Formula  Case  Functional  Remark  Result
the aqueous cleavage of the Si-O bond of Si(OH)3-OSn(OH)3 (a cluster model of a silicate of Sn) by OH⁻  3 further explicit waters, etchant at 1 mol/L, associative path  ωB97M-V/SMD//B3LYP-D4  this method missed its lab check; the metal has fewer neighbors than in many solids, so may react far more easily than its film; the metal may hold too few waters; forms with a further bridge, which can be much lower, were left out  Gibbs energy of activation at 25 °C taken as the largest increase from the reactants or any preceding minimum 98.8 kJ/mol; log10 of the Eyring rate constant per bond (s⁻¹) at 25 °C and 1 M etchant -4.5
aqueous In-O scission with F⁻ as the etching species (InF2(H2O)-OIn(OH)2(H2O) cluster for In2O3)  3 added explicit waters, c(etchant) = 1 mol/L, via initial addition of the new group to the metal  LC-ωPBE-D3(BJ)/SMD//B3LYP-D4  this method missed its lab check; the metal has fewer neighbors than in many solids, so may react far more easily than its film; the metal may hold too few waters; ωB97M-V's barriers on metals are below measured ones; forms with a further bridge, which can be much lower, were left out  Gibbs energy of activation at 25 °C taken as the largest increase from the reactants or any preceding minimum 51.8 kJ/mol; log10 of the Eyring rate constant per bond (s⁻¹) at 25 °C and 1 M etchant 3.7
Hf–O bond cleavage by HCl in the hafnium silicate cluster model HfF3-OSi(OH)3 in aqueous solution  reactants plus 3 explicit H2O, preformed etchant complex conc. 1 M, incoming group attaches to the metal first  r²SCAN-D4/SMD//B3LYP-D4  this method missed its lab check; the metal has fewer neighbors than in many solids, so may react far more easily than its film; the metal may hold too few waters; ωB97M-V's barriers on metals are below measured ones; forms with a further bridge, which can be much lower, were left out  Gibbs energy of activation at 25 °C taken as the largest increase from the reactants or any preceding minimum 28.9 kJ/mol; base-10 logarithm of the per-bond Eyring rate in s⁻¹ at 25 °C and a pre-associated etchant concentration of 1 mol L⁻¹ 7.7
the aqueous cleavage of the Si-Si bond of SiH2(SiH3)-SiH3 (a cluster model of silicon) by water (helped by NH3)  3 further explicit waters, etchant at 1 mol/L, associative path  PBE0-D3(BJ)/SMD//B3LYP-D4  this method missed its lab check  Gibbs energy of activation at 25 °C taken as the largest increase from the reactants or any preceding minimum 81.7 kJ/mol; log10 of the Eyring rate constant per bond (s⁻¹) at 25 °C and 1 M etchant -1.5
Si–O bond cleavage in Si(OSiH3)2F-OSiH3 (a cluster model of SiO2) by HF together with H3O⁺ in aqueous solution  3 additional explicit water molecules, 1 M preassociated etchant, associative pathway  DLPNO-CCSD(T)/CBS//B3LYP-D4 plus ωB97M-V/SMD solvation  this method missed its lab check  Gibbs energy of activation at 25 °C taken as the largest increase from the reactants or any preceding minimum 76.2 kJ/mol; base-10 logarithm of the per-bond Eyring rate in s⁻¹ at 25 °C and a pre-associated etchant concentration of 1 mol L⁻¹ -0.5
HF/H3PO4-induced Si–O scission in Si(OSiH3)2(OH)-OSiH3 (a cluster mimicking SiO2) in aqueous medium  3 additional explicit water molecules, 1 M preassociated etchant, associative pathway  LC-ωPBE-D3(BJ)/SMD//B3LYP-D4  this method missed its lab check  Gibbs energy of activation at 25 °C taken as the largest increase from the reactants or any preceding minimum 66.2 kJ/mol; base-10 logarithm of the per-bond Eyring rate in s⁻¹ at 25 °C and a pre-associated etchant concentration of 1 mol L⁻¹ 1.2
Si-H scission by F⁻ (aq., Si(SiH3)(OH)2-H cluster for Si)  3 additional explicit water molecules, 1 M etchant, associative mechanism  ωB97M-V/SMD//B3LYP-D4  this method missed its lab check  Gibbs energy of activation at 25 °C taken as the largest increase from the reactants or any preceding minimum 68.2 kJ/mol; log10 of the Eyring rate constant per bond (s⁻¹) at 25 °C and 1 M etchant 0.8; base-10 logarithm of the second-order rate constant per bond in L/(mol·s) from the Eyring equation at 25 °C and infinite dilution 0.8
the aqueous cleavage of the Si-O bond of Si(OSiH3)2(SiH3)-OSiH3 (a cluster model of silicon's native oxide) by HF2⁻  3 further explicit waters, etchant at 1 mol/L, associative path  r²SCAN-D4/SMD//B3LYP-D4  this method missed its lab check  Gibbs energy of activation at 25 °C taken as the largest increase from the reactants or any preceding minimum 51.6 kJ/mol; log10 of the Eyring rate constant per bond (s⁻¹) at 25 °C and 1 M etchant 3.8
cleavage of the Si-N bond in SiF3-N(SiH3)2 (Si3N4 cluster model) by aqueous HF in the presence of acetic acid  3 additional explicit water molecules, 1 M preassociated etchant, associative pathway  ωB97M-V/C-PCM//B3LYP-D4  this method missed its lab check; ωB97M-V's Si-N barriers are far below those from measured etch rates  Gibbs free energy of activation ΔG‡ at 25 °C for the greatest climb from the reactants or any previously reached minimum (whether or not on the path) 40.1 kJ/mol; base-10 logarithm of the per-bond Eyring rate in s⁻¹ at 25 °C and a pre-associated etchant concentration of 1 mol L⁻¹ 5.8
aqueous cleavage of the Si-O bond of Si(OH)3-OB(OH)3⁻ (a cluster model of borosilicate glass) by acid hydrolysis with H3O⁺  3 additional explicit water molecules, 1 M etchant, associative mechanism  LC-ωPBE-D3(BJ)/SMD//B3LYP-D4  this method missed its lab check  Gibbs energy of activation at 25 °C taken as the largest increase from the reactants or any preceding minimum 60.9 kJ/mol; log10 of the Eyring rate constant per bond (s⁻¹) at 25 °C and 1 M etchant 2.1
the aqueous cleavage of the Si-O bond of SiF2-O in the ring SiF2O(SiH2O)2 (a cluster model of strained SiO2) by HF2⁻  3 further explicit waters, etchant at 1 mol/L, a second alternative to the lowest path found, associative path  LC-ωPBE-D3(BJ)/SMD//B3LYP-D4  this method missed its lab check  Gibbs energy of activation at 25 °C taken as the largest increase from the reactants or any preceding minimum 25.8 kJ/mol
the aqueous cleavage of the Y-O bond of Y(OH)2(H2O)-OSi(OH)3 (a cluster model of a silicate of Y) by OH⁻  3 further explicit waters, etchant at 1 mol/L, hydrolysis  ωB97M-V/SMD//B3LYP-D4  this method missed its lab check; the metal has fewer neighbors than in many solids, so may react far more easily than its film; the metal may hold too few waters; ωB97M-V's barriers on metals are below measured ones; forms with a further bridge, which can be much lower, were left out  Gibbs energy of activation at 25 °C taken as the largest increase from the reactants or any preceding minimum 37.2 kJ/mol; log10 of the Eyring rate constant per bond (s⁻¹) at 25 °C and 1 M etchant 6.3